First-principles data

| Compound | Case | Theory | Remark | Segregation energy E_seg, referenced to the lowest-energy site in bulk Mo (negative means segregation is favorable) [eV] |
|---|---|---|---|---|
| bcc-Mo bicrystal, asymmetric Σ23 (5 -14 3)/(-5 -13 6), 40.5°, with C interstitial at the boundary | site ranked 25 of 82 from the most stable by a learned potential, 0.66 solute atoms per nm² | r2SCAN | not checked against measurements | -1.58 |